Compound & Symmetry & Case & Method & Remark & Work function φ [eV] \\
\hline
Ti$_{5}$Sb$_{3}$ & - & (101) slab, thickness t ≈ 7 Å & HSE06 & - & 3.99 \\
TiCo$_{5}$ (100) surface & Cmmm & 7.0 Å thin film & BEEF-vdW & doubtful & 4.44 \\
InSe$_{2}$ & - & V$_\text{In}^{0}$ defect in a sheet, simulation box of 24 atoms & LDA & doubtful & 5.47 \\
Rh$_{8}$Ni (110) surface & I4/mmm & 11.3 Å thin film & HSE06 & - & 5.12 \\
Zr5Ga3 & I4/mcm & (101) surface, 11.9 Å film & LDA & - & 3.94 \\
V$_{6}$Mo$_{2}$Mn (001) surface & C2/m & 18.9 Å thin film & MS1 & - & 3.53 \\
ordered Si$_{0.5}$Sn$_{0.5}$ (001) surface & I2$_{1}$3 & H-terminated 10.7 Å slab & LDA & - & 4.29 \\
Ag3Cu2 & P4mm & (110) surface, 6.1 Å film & LDA & - & 4.89 \\
Y$_{2}$GeSb (001) surface & Cmcm & 8.2 Å thin film & LDA & - & 3.80 \\
CoTeBr & Pmmn & sheet, 1 layer & r2SCAN & - & 5.98 \\
MgSn$_{2}$As$_{2}$ (11$\bar{2}$0) surface & R$\bar{3}$m & 8.1 Å thin film & SG4 & - & 4.38 \\
BiSb$_{3}$Se$_{4}$Te$_{2}$ & - & Br$_\text{Te}$ defect (next to 1 Bi and 5 Sb) in a sheet, 1 of 4 replaced & PBEsol & doubtful & 4.54 \\
SrNi$_{4}$In$_{2}$ (100) surface & I4/mcm & 7.8 Å thin film & PBEsol & - & 4.30 \\
In$_{3}$Te$_{2}$ & - & (11$\bar{2}$0) slab, thickness t ≈ 9 Å & vdW-DF3-opt2 & - & 4.48 \\
Y$_{5}$Bi$_{4}$Se (100) surface & I4/m & 9.7 Å thin film & r2SCAN & - & 3.50 \\
Mo2RuCu & P4mm & (110) surface, 4.5 Å film & HISS & - & 4.68 \\